Calculated properties

When Pt$_{2}$ScInTe$_{5}$ (P3m1) is calculated with r2SCAN+rVV10, the formation energy is -0.65 eV/atom.

When BaZn2S3 (Pbcn) is calculated with r2SCAN meta-GGA, the volume is 24.6 Å³/atom.

When the (011) surface plane of FeSO$_{4}$·5H$_{2}$O (P-1) is calculated with r2SCAN+rVV10, the surface energy is 0.33 J/m2.

When CaYCo2N2 (P-4m2) is calculated with r2SCAN meta-GGA, the formation energy is -0.84 eV/atom.